Simulation summary

single Br atom adsorbed on a suspended h-BN monolayer | dielectric-dependent range-separated hybrid r2SCAN (remark: the conduction band edge is a weakly bound state; such values missed their lab check) | transition level below conduction band (+1/0): 6.97 eV | transition level below conduction band (0/-1): 3.95 eV
interstitial H in amorphous Ga-Zn oxide (Ga:Zn = 5:1), mean over samples | DD-PBE0 (remark: a learned potential made the glass; not checked against measurements) | transition level below conduction band (+1/-1, between each charge's most stable site, counting only the hydride at -1): 0.24 eV | transition level below conduction band (+1/-1, between each charge's most stable site): 0.34 eV
N_O in a-InGaZnO4, O site originally coordinated by Ga (1.89 Å), two Zn (2.07 and 2.15 Å) and In (2.13 Å) | r2SCAN meta-GGA (remark: a learned potential made the glass; not checked against measurements, and a related check on crystals missed; the RPA puts such levels lower in energy; one site in one model) | transition level below conduction band (+1/-1): 0.49 eV
Cl dopant at the O site of amorphous In-Ga-O with cation ratio In:Ga = 2:1, in place of an O atom that had two Ga neighbors at 1.85 and 1.87 Å and one In neighbor at 2.30 Å | DD-PBE0 (remark: a learned potential made the glass; not checked against measurements; one site in one model; may include the glass's own relaxation; includes a lasting rearrangement of the glass) | transition level below conduction band (+1/-1): -0.45 eV
interstitial O in amorphous In-Ga-Zn oxide (In:Ga:Zn = 4:1:1), at a site where it rests at charge 0 as a peroxide ion, with O bonded to Zn at 2.01 Å, In at 2.21 Å, In at 2.65 Å, and O bonded to In at 2.20 Å, In at 2.26 Å | DD-PBE0 (remark: a learned potential made the glass; not checked against measurements, and a related check on crystals missed; a single hole may be bound too weakly; one site in one model; includes a lasting rearrangement of the glass) | transition level below conduction band (0/-1): 0.12 eV | transition level below conduction band (-1/-2): 1.11 eV | transition level above valence band (0/-1): 2.92 eV | transition level above valence band (-1/-2): 1.93 eV
O interstitial in amorphous In-Ga-O (In:Ga = 1:1), at a site where it rests at charge 0 as a peroxide ion, with O bonded to In at 2.17 Å, In at 2.19 Å, and O bonded to Ga at 1.96 Å, Ga at 2.20 Å, In at 2.29 Å | HSE06 (relaxed in HSE06) (remark: a learned potential made the glass; not checked against measurements, and a related check on crystals missed; one site in one model) | transition level below conduction band (0/-1): 0.48 eV | transition level below conduction band (-1/-2): 1.54 eV | transition level above valence band (0/-2): 1.89 eV | transition level above valence band (0/-1): 2.43 eV | transition level above valence band (-1/-2): 1.36 eV
O-O dimer formed by self-trapped holes (peroxide, defect charge +2) in an amorphous oxide with cation ratio In:Ga:Zn = 1:1:2, within a few angstroms of a valence-band-edge oxygen atom, originally with one gallium neighbor at 1.82 Å and zinc neighbors at 1.90, 2.03 and 2.22 Å | r2SCAN meta-GGA (remark: a learned potential made the glass; not checked against measurements, and a related check on crystals missed; one site in one model; the holes would rather be in the valence band) | transition level below conduction band (+2/0): 1.59 eV | transition level above valence band (+2/0): -0.26 eV
O interstitial in amorphous In-Ga-O (In:Ga = 3:1), site where the 0 charge state forms a peroxide anion, each O coordinated to two In, at 2.12 and 2.24 Å for one O and 2.20 and 2.28 Å for the other | r2SCAN meta-GGA (remark: a learned potential made the glass; not checked against measurements, and a related check on crystals missed; the RPA puts such levels lower in energy; one site in one model) | transition level below conduction band (0/-2): 0.38 eV